Computed values

1. GaIn3N6Sc2 (100) surface (C2/m, monoclinic), 4.8 Å thin film: WC (remark: doubtful: it includes the strain energy of another functional's geometry) surface energy per unit area 2.10 J/m^2
2. ordered Sc0.8Ga0.2N (010) surface (Immm, orthorhombic), 6.7 Å thin film: HSE (remark: doubtful: it includes the strain energy of another functional's geometry) surface energy per unit area 1.19 J/m^2
3. ordered K0.5Li0.5Br (010) surface (Cmcm, orthorhombic), 14.5 Å thin film: PET-MAD-S 1.6 (machine-learned potential) surface energy per unit area 0.24 J/m^2
4. C3NbTa2 (001) surface (Cmcm, orthorhombic), 8.9 Å thin film: MACE-MPA-0 (machine-learned potential) surface energy per unit area 1.80 J/m^2
5. In5GaP6 (C2), (100) surface, 12.3 Å film: r2SCAN+D3(BJ) surface energy per unit area 0.87 J/m^2
6. BaCo2Si2 (100) surface (I4/mmm, tetragonal), 7.8 Å thin film: GGA-PBEsol surface energy per unit area 1.33 J/m^2
7. Ga2NbTa2 (100) surface (P4/mbm, tetragonal), 10.3 Å thin film: BEEF-vdW (remark: doubtful: it includes the strain energy of another functional's geometry) surface energy per unit area 2.64 J/m^2
8. Sc6Se5 (110) surface (C2/m, monoclinic), 10.8 Å thin film: r²SCAN surface energy per unit area 0.99 J/m^2
9. CoGaZr4 (101) surface (P4/mcc, tetragonal), 8.3 Å thin film: PET-OMat-S (machine-learned potential) surface energy per unit area 1.55 J/m^2
10. Cu2O3Zn (100) surface (Pmmn, orthorhombic), 3.9 Å thin film: HSE (remark: doubtful: it includes the strain energy of another functional's geometry) surface energy per unit area 0.76 J/m^2
11. Sc3Ga (Pm-3m), (111) surface, 10.0 Å film: r2SCAN+SOC surface energy per unit area 1.26 J/m^2
12. Au4Zn (10-11) surface (R-3m, rhombohedral), 5.0 Å thin film: PET-OMat-S (machine-learned potential) surface energy per unit area 0.66 J/m^2
13. Pt2ScSi2 (100) surface (P4/nmm, tetragonal), 7.7 Å thin film: GGA-PBEsol surface energy per unit area 1.74 J/m^2
14. Au3Cu2 (001) surface (Immm, orthorhombic), 15.0 Å thin film: SevenNet-0 (machine-learned potential) surface energy per unit area 0.84 J/m^2 [experiment: Cu0.4Au0.6 (alloy): mean surface energy 0.91 J/m² (1123 K)]
15. GaIn3P2Sb2 (11-20) surface (R3m, rhombohedral), 10.8 Å thin film: vdW-DF2 (remark: doubtful: it includes the strain energy of another functional's geometry) surface energy per unit area 0.40 J/m^2
16. U2Ni3Al (P63/mmc), (10-10) surface, 4.5 Å film: DFT-LDA (remark: doubtful: it includes the strain energy of another functional's geometry) surface energy per unit area 2.30 J/m^2
17. AlCaGaIr (11-20) surface (R3m, rhombohedral), 17.1 Å thin film: r²SCAN surface energy per unit area 1.35 J/m^2
18. Pd8Ti2V (001) surface (C2/m, monoclinic), 11.9 Å thin film: SevenNet-0 (machine-learned potential) surface energy per unit area 1.45 J/m^2
19. Au3Sc (100) surface (Pmmn, orthorhombic), 7.2 Å thin film: DFT-LDA (remark: doubtful: it includes the strain energy of another functional's geometry) surface energy per unit area 1.36 J/m^2
20. Sr3In4Ga2 (C2/m), (010) surface, 9.7 Å film: SG4 (remark: doubtful: it includes the strain energy of another functional's geometry) surface energy per unit area 0.79 J/m^2
21. YRu2CP (Cmcm), (100) surface, 3.7 Å film: r²SCAN surface energy per unit area 1.94 J/m^2
22. Cl2INa (10-10) surface (P6_3/mmc, hexagonal), 3.8 Å thin film: PET-OMAD-S (machine-learned potential) surface energy per unit area 0.07 J/m^2
23. Rb4HfTe4 (I-42m), (110) surface, 5.2 Å film: GGA-PBEsol surface energy per unit area 0.20 J/m^2
24. CoNi4Si10 (101) surface (I4/m, tetragonal), 9.1 Å thin film: r²SCAN surface energy per unit area 1.68 J/m^2